Calculated properties

a-Si$_3$N$_4$ with 4.3 NH$_2$/nm² and 4.3 NH/nm², reaction N-H* + Hf(OtBu)4 → N-Hf(OtBu)3* + tBuOH (Hf(OtBu)4 = tetrakis(tert-butoxo)hafnium) at a full inhibitor layer of acetylacetone (enol) (bound by Hacac + NH2* → C5H7O2* + NH3; 3.4 per nm²), less one molecule per cell,, 1.16 nm² supercell, gas pressure 10 Pa by transition-state theory on HSE06-D3(BJ)//r2SCAN+rVV10 (remark: not checked against measurements; a higher saddle may lie on the way; crowded by its periodic images; its edge-sharing tetrahedra may be unusually reactive; one patch of a glass that a learned potential made; the slab has a lower form; with estimated vibrations) => log10 of net reaction events per site per second at 150 °C, disregarding competing reactions -41.5, log10 of net reaction events per site per second at 250 °C, disregarding competing reactions -34.9, log10 of net reaction events per site per second at 350 °C, disregarding competing reactions -30.4
amorphous SiO$_2$ with 4.1 OH/nm², reaction O-[C5H15N2Si]* + Ru(EtCp)2 → O-Ru(EtCp)* + [C5H15N2Si]EtCp (Ru(EtCp)2 = bis(ethylcyclopentadienyl)ruthenium) at a full inhibitor layer of tris(dimethylamino)(methyl)silane (bound by SiMe(NMe2)3 + H* → SiC5H15N2* + C2H7N; 1.4 per nm²), less one molecule per cell,, 1.45 nm² supercell, gas pressure 10 Pa by transition-state theory on r2SCAN+rVV10 (remark: not checked against measurements; from a constrained structure, not a true saddle; one patch of a glass that a learned potential made; the final products' energy is unknown; the slab has a lower form; with estimated vibrations) => log10 of net reaction events per site per second at 150 °C, disregarding competing reactions -50.2, log10 of net reaction events per site per second at 250 °C, disregarding competing reactions -40.9, log10 of net reaction events per site per second at 350 °C, disregarding competing reactions -34.6
amorphous HfO2 with 6.7 OH per nm², reaction O-H* + MoCl5 → O-MoCl4* + HCl at a full inhibitor layer of aniline (bound by aniline + OH* → C6H6N* + H2O; 4.2 per nm²), less one molecule per cell,, 1.19 nm² cell, gas at 10 Pa by transition-state theory on rev-vdW-DF2//r2SCAN+rVV10 (remark: not checked against measurements; its electronic state is in doubt; one patch of a glass that a learned potential made; other bonds change too; with estimated vibrations) => log10 of net reaction events per site per second at 250 °C, disregarding competing reactions 1.8, log10 of net reaction events per site per second at 400 °C, disregarding competing reactions 1.0, log10 of net reaction events per site per second at 550 °C, disregarding competing reactions 0.4
OH-terminated a-MoO$_3$ (4.1 OH/nm²) as a model for molybdenum native oxide, reaction O-H* + MoCl5 → O-MoCl4* + HCl at a full inhibitor layer of aniline (bound by aniline + OH* → C6H6N* + H2O; 2.7 per nm²), 1.46 nm² supercell, gas pressure 10 Pa by transition-state theory on HSE06-D3(BJ)//r2SCAN+rVV10 (remark: not checked against measurements; a higher saddle may lie on the way; a structure isn't fully relaxed; from a constrained structure, not a true saddle; one patch of a glass that a learned potential made; with estimated vibrations) => log10 of net reaction events per site per second at 250 °C, disregarding competing reactions 3.5, log10 of net reaction events per site per second at 400 °C, disregarding competing reactions 2.7, log10 of net reaction events per site per second at 550 °C, disregarding competing reactions 2.2
bare Ru(0001), reaction [C2H3O2]* + Ru(EtCp)(NC4H4) → EtCp* + [C2H3O2]Ru(NC4H4)* (Ru(EtCp)(NC4H4) = (ethylcyclopentadienyl)(pyrrolyl)ruthenium) at a full inhibitor layer of acetic acid (bound by AcOH → C2H3O2* + ½ H2; 7.6 per nm²), 1.57 nm² cell, gas at 10 Pa by transition-state theory on optB88-vdW//r2SCAN+rVV10 (remark: not checked against measurements; from a constrained structure, not a true saddle; the final products' energy is unknown; with estimated vibrations) => log10 of net reaction events per site per second at 150 °C, disregarding competing reactions -88.0, log10 of net reaction events per site per second at 250 °C, disregarding competing reactions -71.4, log10 of net reaction events per site per second at 350 °C, disregarding competing reactions -60.1
clean W(110), reaction HfCl4 → HfCl3* + Cl* at a full inhibitor layer of ethanol (bound by EtOH → C2H5O* + ½ H2; 6.7 per nm²), 1.48 nm² supercell, gas pressure 10 Pa by transition-state theory on rev-vdW-DF2//r2SCAN+rVV10 (remark: not checked against measurements; a product has no bond to the surface, and might desorb; from a constrained structure, not a true saddle; includes a rearrangement of the surface; the inhibitors move aside, over an unknown barrier; the top may be a constrained point on the way into the layer; with estimated vibrations) => log10 of net reaction events per site per second at 150 °C, disregarding competing reactions -13.0, log10 of net reaction events per site per second at 250 °C, disregarding competing reactions -10.6, log10 of net reaction events per site per second at 350 °C, disregarding competing reactions -8.9
bare Mo(110), reaction MoO2(acac)2 → MoO2(acac)2* (between the inhibitors; MoO2(acac)2 = bis(acetylacetonato)dioxomolybdenum) at a full inhibitor layer of bis(dimethylamino)dimethylsilane (bound by SiMe2(NMe2)2 → SiC6H17N2* + ½ H2; 2.0 per nm²), 1.54 nm² cell, gas at 10 Pa by transition-state theory on rev-vdW-DF2//r2SCAN+rVV10 (remark: not checked against measurements; from a constrained structure, not a true saddle; the adsorbed precursor is ionized, so this holds only at about one per cell; the inhibitors move aside, over an unknown barrier; the top may be a constrained point on the way into the layer; with estimated vibrations) => log10 of net reaction events per site per second at 150 °C, disregarding competing reactions -8.3, log10 of net reaction events per site per second at 250 °C, disregarding competing reactions -7.2, log10 of net reaction events per site per second at 350 °C, disregarding competing reactions -7.7
clean Cu(111), reaction HfCp2Cl2 → C10H9Cl2Hf* + H* (by C-H scission; HfCp2Cl2 = dichlorobis(cyclopentadienyl)hafnium), 0.88 nm² supercell, gas pressure 10 Pa by transition-state theory on rev-vdW-DF2//r2SCAN+rVV10 (remark: this method missed its lab check on sticking probabilities; assumes that the H is carried off) => log10 of net reaction events per site per second at 150 °C, disregarding competing reactions -7.9, log10 of net reaction events per site per second at 250 °C, disregarding competing reactions -6.7, log10 of net reaction events per site per second at 350 °C, disregarding competing reactions -5.8, log10 of net reaction events per site per second at 450 °C, disregarding competing reactions -5.1
Cu2O(100) with 5.6 bridging OH per nm² (a model of copper's native oxide), reaction O-H* + HfCl4 → O-HfCl3* + HCl at a full inhibitor layer of (dimethylamino)trimethylsilane (bound by SiMe3(NMe2) + H* → SiC3H9* + C2H7N; 2.8 per nm²), 1.43 nm² cell, gas at 10 Pa by transition-state theory on r2SCAN+rVV10 (remark: not checked against measurements; from a constrained structure, not a true saddle; the products lie above the transition state; the separated products may be too high; with estimated vibrations) => log10 of net reaction events per site per second at 150 °C, disregarding competing reactions -15.3, log10 of net reaction events per site per second at 250 °C, disregarding competing reactions -12.1, log10 of net reaction events per site per second at 350 °C, disregarding competing reactions -9.8
clean TiN(100), reaction [C4H9O3P]H* + MoF6 → [C4H9O3P]MoF5* + HF at a full inhibitor layer of butylphosphonic acid (bound by BuPO3H2 → PC4H10O3* + ½ H2; 5.6 per nm²), less one molecule per cell,, 1.78 nm² supercell, gas pressure 10 Pa by transition-state theory on rev-vdW-DF2//r2SCAN+rVV10 (remark: not checked against measurements; from a constrained structure, not a true saddle; other bonds change too; the adsorbed precursor is ionized, so this holds only at about one per cell; the top may be a constrained point on the way into the layer; with estimated vibrations) => log10 of net reaction events per site per second at 250 °C, disregarding competing reactions 4.2, log10 of net reaction events per site per second at 400 °C, disregarding competing reactions 4.1, log10 of net reaction events per site per second at 550 °C, disregarding competing reactions 4.1
amorphous Al$_2$O$_3$ with 7.2 OH/nm², reaction O-H* + MoCp2H2 → O-MoH2(C5H5)* + CpH (MoCp2H2 = bis(cyclopentadienyl)dihydridomolybdenum) at a full inhibitor layer of acetylacetone (enol) (bound by Hacac + OH* → C5H7O2* + H2O; 3.6 per nm²), less one molecule per cell,, 1.11 nm² supercell, gas pressure 10 Pa by transition-state theory on optB88-vdW//r2SCAN+rVV10 (remark: not checked against measurements; an unconfirmed saddle; one patch of a glass that a learned potential made; the separated products may be too high; the slab has a lower form; with estimated vibrations) => log10 of net reaction events per site per second at 150 °C, disregarding competing reactions -20.2, log10 of net reaction events per site per second at 250 °C, disregarding competing reactions -16.5, log10 of net reaction events per site per second at 350 °C, disregarding competing reactions -13.9
amorphous Ta$_2$O$_5$ with 4.7 OH/nm², reaction MoCl5 → MoCl4* + Cl* at a full inhibitor layer of aniline (bound by aniline + OH* → C6H6N* + H2O; 3.9 per nm²), 1.27 nm² supercell, gas pressure 10 Pa by transition-state theory on r2SCAN+rVV10 (remark: not checked against measurements; from a constrained structure, not a true saddle; its electronic state is in doubt; one patch of a glass that a learned potential made; other bonds change too; the adsorbed precursor is ionized, so this holds only at about one per cell; the constraint may raise the top; the product can fall back, so it assumes a further step that takes 1 s; the slab has a lower form; with estimated vibrations) => log10 of net reaction events per site per second at 250 °C, disregarding competing reactions -17.5, log10 of net reaction events per site per second at 400 °C, disregarding competing reactions -16.5, log10 of net reaction events per site per second at 550 °C, disregarding competing reactions -15.9